Relaxed structures from a DFT study of the reaction Cl* + H* → HCl(g) (recombinative desorption) at two bonded surface atoms (Al-Cl and Sb-H) on otherwise clean AlSb(110)

They can include metastable forms and reference structures, such as a clean host or a free molecule. Learned potentials proposed many of the starting structures, and made any amorphous part.

A slab (Al30ClH13Sb30), relaxed in r2SCAN+rVV10 with the first 24 atoms held:
74
Lattice="13.0637 0 0 0 12.3166 0 0 0 25" pbc="T T F"
H 2.177 3.626 6
H 6.532 3.626 6
H 10.886 3.626 6
H 2.177 9.784 6
H 6.532 9.784 6
H 10.886 9.784 6
H 0 0.912 6.114
H 4.355 0.912 6.114
H 8.709 0.912 6.114
H 0 7.071 6.114
H 4.355 7.071 6.114
H 8.709 7.071 6.114
Al 0 0 7.404
Al 4.355 0 7.404
Al 8.709 0 7.404
Sb 2.177 4.619 7.404
Sb 6.532 4.619 7.404
Sb 10.886 4.619 7.404
Al 0 6.158 7.404
Al 4.355 6.158 7.404
Al 8.709 6.158 7.404
Sb 2.177 10.777 7.404
Sb 6.532 10.777 7.404
Sb 10.886 10.777 7.404
Al 2.179 2.993 9.529
Al 6.529 3.004 9.548
Al 10.889 2.998 9.546
Al 6.532 9.16 9.548
Al 10.881 9.158 9.545
Sb 0.002 1.457 9.611
Sb 4.356 1.458 9.611
Sb 8.707 1.471 9.598
Sb 0.002 7.63 9.601
Sb 4.358 7.618 9.613
Sb 8.707 7.618 9.609
Al 2.185 9.161 9.551
Sb 2.186 4.54 11.71
Al 13.055 6.07 11.739
Sb 10.874 10.684 11.748
Al 8.708 12.248 11.749
Sb 6.534 4.518 11.756
Sb 10.881 4.523 11.754
Al 4.373 6.081 11.775
Al 8.703 6.075 11.765
Sb 2.183 10.665 11.773
Sb 6.544 10.677 11.756
Al 0.001 12.214 11.756
Al 4.362 12.217 11.758
Sb 4.392 1.47 13.93
Sb 8.704 1.506 13.914
Sb 13.052 1.478 13.922
Al 2.195 2.956 13.861
Sb 8.695 7.633 13.943
Sb 13.054 7.682 13.881
Al 10.884 3.046 14.007
Al 6.537 3.082 14.033
Sb 4.371 7.594 13.953
Al 2.224 9.18 14.034
Al 6.508 9.193 14.011
Al 10.857 9.206 14
Al 8.662 5.601 15.631
Al 12.871 5.705 15.577
Al 0.016 11.748 15.577
Al 4.365 11.742 15.596
Al 8.704 11.78 15.572
Sb 2.222 4.656 15.94
Al 4.568 6.081 16.145
Sb 10.883 10.502 16.345
Sb 6.528 4.302 16.396
Sb 10.84 4.303 16.396
Sb 2.181 10.477 16.38
Sb 6.55 10.48 16.366
H 2.014 3.586 17.246
Cl 4.38 7.291 17.891
